## bare Ru(0001), reaction OctSH → C8H17S* + H* (by S-H scission; OctSH = 1-octanethiol), 1.57 nm² cell
r²SCAN+rVV10 results
remark: not checked against measurements
annealed-surface reaction energy, separated reactants to adsorbed products: -3.98 eV